{"compound": "TiNb3O6", "space_group": "R-3", "method": "fully quasi-harmonic phonons in HSE06 (with r²SCAN's k-mesh correction)", "mean linear thermal expansion at 300 K in the full quasi-harmonic approximation by HSE06 [10⁻⁶/K]": 4.7}